Calculated properties

InH₂F + H₂ → InH₃ + HF (gas-phase protonolysis) was studied in ωB97X-D3(BJ), where its r(In–F) of the reacting bond in the first reactant equals 1.96 Å, its MBO of the reacting In–F bond in reactant 1 equals 0.80, its q_Hirshfeld(In) in the first reactant equals 0.63 e, its H-H bond length (reacting bond, second reactant) equals 0.76 Å and its Mayer bond order for the H-H bond of the second reactant that undergoes reaction equals 1.00.